Simulation summary

Zn4Cd2PtPdSc4 in Cm by DFT-PBEsol -> average distance d_avg from Pt to the 12 nearest atoms 2.873 Å, average distance d_avg from Pd to the 12 nearest atoms 2.865 Å